HfSn2GeO8 (space group Pmmm), +1.6% biaxial strain in the (100) plane; PBEsol; longest Ge bond length in the first coordination shell 1.987 angstrom; lattice strain Δd/d0 of the (100) planes -1.007 %
HfCo₅NiGe₆ (space group Cmm2, No. 35), +2.25% [100] uniaxial strain; PBEsol; longest Ge bond length in the first coordination shell 2.648 angstrom; average lateral strain -0.499 %
Si₂GeO₆ (space group C2, No. 5), +1% [010] uniaxial strain; PBE; longest Ge bond length in the first coordination shell 1.747 angstrom
GeSiO₄ (space group Imm2, No. 44); r²SCAN; longest Ge bond length in the first coordination shell 1.731 angstrom
Ti₃GeO₈ (space group Cmmm, No. 65), +1.2% biaxial strain parallel to (010); PBE; longest Ge bond length in the first coordination shell 1.992 angstrom; lattice strain Δd/d0 of the (010) planes -0.397 %
Ti₃MoSi₃Ge (space group Pmm2, No. 25); PBEsol; longest Ge bond length in the first coordination shell 2.909 angstrom
GeSi₃O₈ (space group P2/m, No. 10), -1.6% [100] uniaxial strain; PBEsol; longest Ge bond length in the first coordination shell 1.916 angstrom; average lateral strain 0.470 %
Pt2GeSi (space group Pmn21), +1.5% biaxial strain in the (010) plane; PBE; longest Ge bond length in the first coordination shell 3.007 angstrom; lattice strain Δd/d0 of the (010) planes -1.662 %
Si₂GeN₄ (space group P2₁/m, No. 11), -1% [010] uniaxial strain; PBEsol; longest Ge bond length in the first coordination shell 1.851 angstrom; average lateral strain 0.197 %
ZrGe₂SiO₈ (space group C2, No. 5), -3% biaxial strain parallel to (001); PBEsol; longest Ge bond length in the first coordination shell 1.757 angstrom; lattice strain Δd/d0 of the (001) planes -0.141 %
PtNiGe2 (space group Pmc21), -1.2% uniaxial strain along [010]; PBEsol; longest Ge bond length in the first coordination shell 2.912 angstrom; average lateral strain 0.401 %
Sn₃GeO₄ (space group P2₁, No. 4), -1% biaxial strain parallel to (010); rev-vdW-DF2; longest Ge bond length in the first coordination shell 1.971 angstrom; lattice strain Δd/d0 of the (010) planes 0.103 %
SnGeO₄ (space group Cmmm, No. 65), +0.5% [100] uniaxial strain; PBE; longest Ge bond length in the first coordination shell 1.961 angstrom; average lateral strain -0.081 %
ZrTiGe₂ (space group Amm2, No. 38), +0.75% [100] uniaxial strain; PBE; longest Ge bond length in the first coordination shell 3.255 angstrom; average lateral strain -0.323 %
Pd2GeBi (space group Cm), at 7.5 GPa; PBE; longest Ge bond length in the first coordination shell 2.930 angstrom; volume strain εV -6.229 %
AgCu₂Ge (space group Pm, No. 6), -3% [010] uniaxial strain; r²SCAN; longest Ge bond length in the first coordination shell 3.198 angstrom; average lateral strain 1.503 %
Co₃Al₂GeO₈ (space group Imm2, No. 44), -2.25% [100] uniaxial strain; PBEsol; longest Ge bond length in the first coordination shell 1.842 angstrom; average lateral strain 0.604 %
SnGeSi₄ (space group Imm2, No. 44), +0.5% biaxial strain parallel to (001); PBEsol; longest Ge bond length in the first coordination shell 2.426 angstrom; lattice strain Δd/d0 of the (001) planes -0.416 %
CoNiGeSi (space group P21), -1% biaxial strain in the (001) plane; PBE; longest Ge bond length in the first coordination shell 2.861 angstrom; lattice strain Δd/d0 of the (001) planes 1.170 %
W₃MoGeSi₇ (space group Amm2, No. 38), -1.5% biaxial strain parallel to (010); r²SCAN; longest Ge bond length in the first coordination shell 2.651 angstrom; lattice strain Δd/d0 of the (010) planes 0.746 %
In₂GeSiO₇ (space group Cm, No. 8), -0.8% biaxial strain parallel to (100); PBEsol; longest Ge bond length in the first coordination shell 1.756 angstrom; lattice strain Δd/d0 of the (100) planes 0.836 %
CrGe₂S₃ (space group Immm, No. 71); PBEsol; longest Ge bond length in the first coordination shell 2.724 angstrom
Ge₃SiO₈ (space group P2/m, No. 10), +1.6% [001] uniaxial strain; PBE; longest Ge bond length in the first coordination shell 1.976 angstrom; average lateral strain -0.461 %
Ge₅Si (space group Imm2, No. 44), +1% biaxial strain parallel to (001); PBEsol; longest Ge bond length in the first coordination shell 2.472 angstrom; lattice strain Δd/d0 of the (001) planes -0.778 %
Ge₂N₂O (space group Imm2, No. 44), -3% [010] uniaxial strain; PBE; longest Ge bond length in the first coordination shell 1.863 angstrom; average lateral strain 0.520 %
Ge₃Si₇ (space group Cm, No. 8), -0.8% [010] uniaxial strain; PBE; longest Ge bond length in the first coordination shell 2.453 angstrom; average lateral strain 0.154 %
Ge₃Cl₈ (space group P2₁/c, No. 14), +1.6% [010] uniaxial strain; rev-vdW-DF2; longest Ge bond length in the first coordination shell 2.485 angstrom; average lateral strain -0.287 %
SnGe₃S₄ (space group Pm, No. 6), +0.5% [100] uniaxial strain; PBEsol; longest Ge bond length in the first coordination shell 3.025 angstrom; average lateral strain -0.121 %
CaZrNi₄Ge₄ (space group C2/m, No. 12), -1% biaxial strain parallel to (100); PBEsol; longest Ge bond length in the first coordination shell 2.464 angstrom; lattice strain Δd/d0 of the (100) planes 1.154 %
GeSi₃ (space group Pmn2₁, No. 31), +1.5% biaxial strain parallel to (010); PBEsol; longest Ge bond length in the first coordination shell 2.417 angstrom; lattice strain Δd/d0 of the (010) planes -0.692 %
RuPdNi2Ge4 (space group Pm), +0.5% biaxial strain in the (001) plane; r²SCAN; longest Ge bond length in the first coordination shell 2.884 angstrom; lattice strain Δd/d0 of the (001) planes -0.507 %
Ge₂SSe (space group Pmn2₁, No. 31), -1.5% biaxial strain parallel to (010); rev-vdW-DF2; longest Ge bond length in the first coordination shell 2.611 angstrom; lattice strain Δd/d0 of the (010) planes 0.466 %